Au3Cu3In2Sn (P3m1) was studied in SevenNet-0 (machine-learned potential) (remark: doubtful: it relaxed to a cell whose proportions differ from the given one's by over 8%), where its lowest Γ-point phonon frequency excluding acoustic modes (imaginary reported as negative) equals 17.39 cm^-1.

N8Si3Zr3 (R3, No. 146) (-2.4% biaxial strain in the (0001) plane) was studied in PET-OMAD-S (machine-learned potential), where its atomic volume equals 11.3 Å³/atom.

Within Tersoff (force field), GeSi2 (P-3m1, No. 164) (+2% biaxial strain in the (0001) plane, other dimensions held) is found to have an E(ε) − E(0) of 11.27 meV per atom and an average of the two in-plane principal stresses (tension taken as positive) of 4.147 GPa.

Within GGA-PBE, HfSiO4 (Ima2) (at 3 GPa) (remark: doubtful) is found to have a directionally averaged hole effective mass (harmonic mean) of 2.284 m0.